We ran rVV10 on OsGaOCl4 [C2/m] and found that its electronic density of states near the Fermi level (within about 0.2 eV) is 0.402 states/eV per atom, its shear modulus (VRH average) is 22.54 GPa, its VRH-averaged elastic modulus E is 56.90 GPa and its Poisson's ratio (Hill) is 0.262.

We ran SCAN+rVV10 on Zr3NbC4 [Cmmm] and found that its electronic density of states near the Fermi level (within about 0.2 eV) is 0.215 states/eV per atom.

When BiCu3S4 [I-42m] is calculated with HSE06, the electronic density of states near the Fermi level (within about 0.2 eV) is 0.326 states/eV per atom.

We ran r2SCAN+SOC on AuPtRhHf [Pmmm] and found that its electronic density of states near the Fermi level (within about 0.2 eV) is 0.077 states/eV per atom.

We ran PBEsol on Cr4NbTa [F-43m] (fixed HfNbCr4 cell) and found that its electronic density of states near the Fermi level (within about 0.2 eV) is 1.106 states/eV per atom.

When TaTiSi3C5 [P3m1] is calculated with HSE06, the electronic density of states near the Fermi level (within about 0.2 eV) is 0.269 states/eV per atom.

We ran r2SCAN on Ca2Cu3 [P-3m1] and found that its electronic density of states near the Fermi level (within about 0.2 eV) is 0.513 states/eV per atom, its orientationally averaged unscreened plasma frequency is 5.038 eV, its Drude plasma frequency for light polarized in the basal plane is 5.647 eV, its Drude plasma frequency for light polarized along c is 3.514 eV, its direction-averaged resistivity scaling figure of merit (ρ0λ) is 13.61 10⁻¹⁶ Ω m² and its ρ0λ within the basal plane is 11.30 10⁻¹⁶ Ω m².

We ran HSE06 on Al2CuTi [P4/mmm] (fixed ScCuAl2 cell) and found that its electronic density of states near the Fermi level (within about 0.2 eV) is 0.387 states/eV per atom and its Fermi-surface average of vF is 5.531 10⁵ m/s.

We ran HISS on SrBa [Pm-3m] and found that its electronic density of states near the Fermi level (within about 0.2 eV) is 1.417 states/eV per atom and its Fermi-surface average of vF is 2.498 10⁵ m/s.

We ran LDA on InCu2Mg4 [R-3m] and found that its electronic density of states near the Fermi level (within about 0.2 eV) is 0.344 states/eV per atom.

We ran r2SCAN on Cd2Ca3As4 [C2/m] and found that its electronic density of states near the Fermi level (within about 0.2 eV) is 0.085 states/eV per atom.

When NiZnYGe2 [I-4m2] is calculated with WC, the electronic density of states near the Fermi level (within about 0.2 eV) is 0.231 states/eV per atom.

We ran TM on InSr3O [Pm-3m] and found that its electronic density of states near the Fermi level (within about 0.2 eV) is 0.922 states/eV per atom.

We ran r2SCAN on MoPt2Se4Te2 [P-3m1] and found that its electronic density of states near the Fermi level (within about 0.2 eV) is 0.310 states/eV per atom, its spin polarization near EF is 60.85 % and its maximum spin magnetic moment on a single atom is 2.292 Bohr magnetons.

When Mn3FeB2 [Fmm2] (+2% (001) biaxial strain, out-of-plane dimension fixed) is calculated with PBEsol, the electronic density of states near the Fermi level (within about 0.2 eV) is 1.145 states/eV per atom, the energy relative to the unstrained structure is 15.29 meV/atom and the mean biaxial stress (tension positive) is 13.49 GPa.

When InCu2Ca2 [Immm] (fixed Ba2Cu2In cell) is calculated with r2SCAN, the electronic density of states near the Fermi level (within about 0.2 eV) is 0.438 states/eV per atom.

When NiCuRu2 [P4mm] (fixed Ru2PtNi cell) is calculated with LDA, the electronic density of states near the Fermi level (within about 0.2 eV) is 1.163 states/eV per atom and the Fermi-surface average of vF is 3.285 10⁵ m/s.

We ran r2SCAN on rock-salt InSe [Fm-3m] (+0.75% biaxial strain in the (001) plane) and found that its electronic density of states near the Fermi level (within about 0.2 eV) is 0.478 states/eV per atom and its Fermi-surface average of vF is 8.479 10⁵ m/s.

When NiPtCu2 [Pmmm] is calculated with PBEsol (remark: doubtful: the average over energy may be far from the value at the Fermi level itself, and can even change the other way), the electronic density of states near the Fermi level (within about 0.2 eV) is 1.320 states/eV per atom.

We ran rSCAN on GaMoW [I4mm] (fixed TaMoGa cell) and found that its electronic density of states near the Fermi level (within about 0.2 eV) is 0.813 states/eV per atom and its Fermi-surface average of vF is 3.790 10⁵ m/s.

We ran HISS on AuCu2Zn [I-4m2] and found that its electronic density of states near the Fermi level (within about 0.2 eV) is 0.217 states/eV per atom and its Fermi-surface average of vF is 15.02 10⁵ m/s.

When Cu2In [Cmcm] is calculated with r2SCAN+SOC, the electronic density of states near the Fermi level (within about 0.2 eV) is 0.266 states/eV per atom.

When Sn4Cu [Ccce] (uniaxial strain ∥ [010]: +2%, transverse dimensions constant) is calculated with HISS, the electronic density of states near the Fermi level (within about 0.2 eV) is 0.368 states/eV per atom and the uniaxial stress (+ tensile, − compressive) is 2.151 GPa.

When TaSi2C3 [I-4m2] is calculated with r2SCAN, the electronic density of states near the Fermi level (within about 0.2 eV) is 0.364 states/eV per atom, the orientationally averaged unscreened plasma frequency is 3.506 eV, the Drude plasma frequency for light polarized in the basal plane is 3.998 eV, the Drude plasma frequency for light polarized along c is 2.214 eV, the direction-averaged resistivity scaling figure of merit (ρ0λ) is 16.20 10⁻¹⁶ Ω m² and the ρ0λ within the basal plane is 12.85 10⁻¹⁶ Ω m².

When Pt2SrBaGe6 [Amm2] is calculated with PBEsol+U+SOC, the electronic density of states near the Fermi level (within about 0.2 eV) is 0.311 states/eV per atom.

When ZrVBi [I4/mmm] is calculated with r2SCAN, the electronic density of states near the Fermi level (within about 0.2 eV) is 0.457 states/eV per atom, the spin polarization near EF is -37.09 % and the maximum spin magnetic moment on a single atom is 0.901 Bohr magnetons.

When Ir2Zr2Ca [I4/mmm] is calculated with rev-vdW-DF2, the electronic density of states near the Fermi level (within about 0.2 eV) is 0.714 states/eV per atom.

We ran vdW-DF-cx on PdIr2Si2 [P-3m1] and found that its electronic density of states near the Fermi level (within about 0.2 eV) is 0.561 states/eV per atom.

When Al2AgRu3Ti2 [I-4m2] is calculated with AM05, the electronic density of states near the Fermi level (within about 0.2 eV) is 0.409 states/eV per atom.

We ran r2SCAN on L11 CuPt [R-3m] and found that its electronic density of states near the Fermi level (within about 0.2 eV) is 0.393 states/eV per atom and its Fermi-surface average of vF is 7.969 10⁵ m/s.

When Cd4PdSr [P-6m2] is calculated with r2SCAN, the electronic density of states near the Fermi level (within about 0.2 eV) is 0.497 states/eV per atom, the orientationally averaged unscreened plasma frequency is 5.929 eV, the Drude plasma frequency for light polarized in the basal plane is 5.337 eV, the Drude plasma frequency for light polarized along c is 6.962 eV, the direction-averaged resistivity scaling figure of merit (ρ0λ) is 12.36 10⁻¹⁶ Ω m² and the ρ0λ within the basal plane is 14.56 10⁻¹⁶ Ω m².

When SnPb3MgSe5 [R3m] (fixed MgPb3SnS5 cell) is calculated with r2SCAN, the electronic density of states near the Fermi level (within about 0.2 eV) is 0.019 states/eV per atom.